Benchmark for ThGe2 (Cmcm)

Density. Calculations give 8.86 g/cm³ with DFT-r2SCAN. Experiment gives 8.66 g/cm³ (ZrSi2 type, X-ray) and 8.64 g/cm³ (ZrSi2 type, pycnometry).